Calculated properties

## bare TiN(100) surface, reaction C6H6 → C6H5* + H* (by C-H scission, on the surface's metal atoms), 1.16 nm² surface unit cell
r2SCAN+rVV10 results
remark: not checked against measurements; its electronic state is in doubt
reaction energy to the adsorbed products, relative to the separated reactants: 0.32 eV

## copper dialuminide (CuAl2) in I4/mcm, #140, interstitial iodine diffusion, the diffusing iodine pushes a host aluminum atom off its site and takes its place along the way
r2SCAN+rVV10 on rescaled r2SCAN geometries results
remark: not checked against measurements; the small cell strains the interstitial, raising its energy; the small cell strains the saddle, raising its energy; the whole cell distorts at a saddle, so it may depend much on the cell's size
classical migration barrier in the [001] direction (no zero-point correction): 0.68 eV
energy barrier for [001] diffusion with zero-point vibrational energy from r2SCAN: 0.66 eV